tetragonal ordered Mg₀.₆₂₅Cd₀.₃₇₅S in P4̄2m
functional: TPSS
remark: doubtful: it includes the strain energy of another functional's geometry
total energy with respect to the P4̄-ordered phase: 0.903 meV/atom